| Crystal | Space group | Theory | Lowest Γ-point phonon frequency excluding acoustic modes (imaginary reported as negative) [cm^-1] |
|---|---|---|---|
| In4Bi | P-3m1 | HISS | 14.99 |
| VCs2I3F | Immm | HISS | 28.30 |